r2SCAN predicts that titanium-vacancy-assisted migration of titanium-site chromium in Ti₂CN (No. 141) (an ordered alloy) (remark: this method missed its lab check) has an activation energy of diffusion at a fixed vacancy concentration of 4.20 eV.